Simulation summary

formula	space group	system	method	remark	result
Ti4Ag4Cu4Al3Ga	P-43m	-	PET-OMAD-S (machine-learned potential)	-	enthalpy of formation -0.17 eV per atom
Sc2FeZnC	C2/m	-	GAM	-	theoretical energy band gap 0.00 eV
ZrTiSi2O8	Cm	Hf_Ti center, 1 in 4	GW (G0W0 from r2SCAN)	-	theoretical widest gap in the density of states around EF 5.555 eV; theoretical energy gap between occupied and unoccupied states 5.555 eV
ThSi2-type YSi2	-	As_Si center, 1 in 20	MS0	-	density of electronic states g(E) within roughly 0.4 eV on either side of the Fermi level 0.413 states/eV per atom
beta-Hg	I4/mmm	Hg_i^{0} center, 32-atom cell	vdW-DF2	doubtful	density of electronic states g(E) within roughly 0.4 eV on either side of the Fermi level 0.214 states/eV per atom
CoGa2Al6	P31m	V_Ga^{0} center, 54-atom cell, from the pure elements	DFT-PBEsol	doubtful	formation energy 1.57 eV
Ti8CO4	P-4m2	V_Ti^{0} center (next to 3 O), 26-atom cell	hybrid DFT (HSE06)	-	density of electronic states g(E) within roughly 0.4 eV on either side of the Fermi level 0.436 states/eV per atom
Mg4SiGeO8	P3m1	-	hybrid DFT (HSE06)	-	theoretical energy band gap 5.92 eV